- amorphous AlF3, reaction Al(HCOO)* + 2 F* → Al vacancy + AlF2(HCOO)(g) at a top Al atom (originally bonded to 5 F), 1.39 nm² cell: rev-vdW-DF2//r2SCAN+rVV10 (remark: not checked against measurements; one site of one small amorphous model) energy required for desorption of the etch product 3.80 eV
- F-terminated α-Al₂O₃(0001) (10.2 F/nm²), reaction Al(NMe2)2* + F* → Al vacancy + AlF(NMe2)2(g) at a top Al atom (originally bonded to 3 F and 3 O), rebuilt surface, 1.37 nm² simulation cell: ωB97M-V//r2SCAN+rVV10 (remark: not checked against measurements; the starting site has a lower form; the surface has many rebuilt forms, and lower ones may exist) energy required for desorption of the etch product 6.13 eV
- amorphous-phase HfO₂, θ(F) = 6.7 nm⁻², reaction Hf(NH3)* + 4 F* → Hf vacancy + HfF4(NH3)(g) at a top Hf atom (originally bonded to 5 F and 1 O), lateral cell area of 1.19 nm²: RPBE//r2SCAN+rVV10 (remark: not checked against measurements; a state may be metastable; one patch of a glass that a learned potential made; the surface is metastable, as it has a lower form) energy required for desorption of the etch product 1.15 eV